compound & system & functional & remark & principal ²⁷Al hyperfine value (smallest in size) [MHz] & principal ²⁷Al hyperfine value (middle in size) [MHz] & principal ²⁷Al hyperfine value (largest in size) [MHz] \\
\hline
wurtzite aluminium nitride & N-site C paired with Al-site Y (C_N–Y_Al), charge 0, spin 1/2, about C3v symmetry, nucleus: Al with 3 N at 1.88 to 1.89 Å and 1 C at 1.94 Å, 1.94 Å from the atom with the most spin, mean of 3 alike & HSE06 & the isotropic part lacks core polarization & -26.3 & -29.8 & -30.8 \\
corundum (aluminium oxide) & Al-site Y paired with a native O interstitial (Y_Al–O_i), charge -1, spin 1/2, about C1 symmetry, nucleus: Al with 6 O at 1.84 to 2.02 Å, 1.84 Å from the atom with the most spin & HSE06 & this charge is never the stable one; the isotropic part lacks core polarization & -15.5 & -18.5 & -18.7 \\